Compound & Space group & System & Theory & Remark & Result \\
\hline
ordered W$_{0.75}$Mo$_{0.25}$Te$_2$ & Pmm2 & +3% (010) biaxial strain & PBE & - & hole conductivity effective mass (directional harmonic mean) 1.036 mₑ \\
Ga2AlP2As & P3m1 & - & WC & - & hole conductivity effective mass (directional harmonic mean) 0.221 mₑ \\
CdPb$_2$S$_3$ & P$\bar{3}$m1 & - & PBE & - & hole conductivity effective mass (directional harmonic mean) 0.281 mₑ \\
ZrCdN$_2$ & R$\bar{3}$m & - & PBE & doubtful & hole conductivity effective mass (directional harmonic mean) 0.622 mₑ \\
PbCd2SSe2 & Imm2 & - & WC & doubtful & hole conductivity effective mass (directional harmonic mean) 1.270 mₑ \\
ZrGeSi$_2$O$_8$ & C2/m & (001) plane strained biaxially by +2.4%, remaining dimensions unchanged & PBEsol & - & hole conductivity effective mass (directional harmonic mean) 1.540 mₑ; elastic strain energy 19.15 meV/atom; average in-plane stress (tensile positive) 13.07 GPa \\
ordered MgS$_{0.25}$Se$_{0.25}$Te$_{0.5}$ & P3m1 & - & PBE & - & hole conductivity effective mass (directional harmonic mean) 0.505 mₑ \\
PbGeSiN$_4$ & Pm & - & PBE & doubtful & hole conductivity effective mass (directional harmonic mean) 1.385 mₑ \\